amorphous InGaZnO₄ (a-InGaZnO₄), Zn atom (bonded to 4 O; 2.97 Å from the defect) at an O vacancy holding two H (charge +2; as one H on metal and a hydroxyl; the missing O was bonded to 1 In, 1 Ga and 1 Zn; nearest metals Ga at 1.8 Å, In at 2.4 Å, Zn at 2.5 Å, Zn at 3.0 Å and Ga at 3.6 Å); r2SCAN (remark: not checked against measurements; a learned potential made the glass; without the cell's charged background, about 0.2 eV higher per unit of positive charge; with the core hole its sign may differ); initial-state Zn 1s binding-energy shift (relative to its element's mean in the defect-free film) 0.38 eV; initial-state Zn 1s binding-energy shift (relative to the same atom without the defect) -0.07 eV
amorphous phase of In-Ga-Zn-O with 2:1:2 cation stoichiometry, Zn atom (bonded to 3 O and 1 H; to 4 O without the defect; 1.71 Å from the defect) at an O vacancy holding one H (charge +1; as H on metal; the missing O was bonded to 1 In, 1 Ga and 2 Zn; nearest metals Zn at 2.0 Å, Zn at 2.0 Å, Ga at 2.2 Å, In at 2.9 Å and Zn at 3.1 Å); r2SCAN (remark: not checked against measurements; a learned potential made the glass; includes a lasting rearrangement of the glass; without the cell's charged background, about 0.2 eV higher per unit of positive charge; with the core hole its sign may differ); initial-state Zn 1s binding-energy shift (relative to its element's mean in the defect-free film) 0.66 eV; initial-state Zn 1s binding-energy shift (relative to the same atom without the defect) 0.63 eV
amorphous phase of In-Ga-Zn-O with 3:1:1 cation stoichiometry, Zn atom (with a share of the trapped electrons; neighbours O at 1.95, 1.99 and 2.11 Å; nearest metal Ga at 2.34 Å; 3.88 Å from the defect) at interstitial H (charge -1; as a hydroxyl; nearest metals Zn at 2.3 Å, Zn at 2.4 Å, Ga at 2.5 Å, Ga at 2.6 Å and In at 2.6 Å); r2SCAN (remark: not checked against measurements; a learned potential made the glass; it may ionize in a larger cell; metals trap two of the electrons, and in HSE06 such forms are almost never as stable as charge +1; without the cell's charged background, about 0.2 eV higher per unit of positive charge; with the core hole its sign may differ); initial-state Zn 1s binding-energy shift (relative to its element's mean in the defect-free film) 0.59 eV; initial-state Zn 1s binding-energy shift (relative to the same atom without the defect) 0.43 eV
amorphous phase of In-Ga-Zn-O with 1:3:6 cation stoichiometry, Zn atom (bonded to 4 O; 3.47 Å from the defect) at an O vacancy holding one H (charge +1; as H on metal; the missing O was bonded to 1 Ga and 3 Zn; nearest metals Zn at 1.8 Å, Zn at 1.9 Å, Zn at 2.3 Å, Ga at 2.8 Å and Zn at 3.3 Å); r2SCAN (remark: not checked against measurements; a learned potential made the glass; without the cell's charged background, about 0.2 eV higher per unit of positive charge; with the core hole its sign may differ); initial-state Zn 1s binding-energy shift (relative to its element's mean in the defect-free film) -0.15 eV; initial-state Zn 1s binding-energy shift (relative to the same atom without the defect) 0.10 eV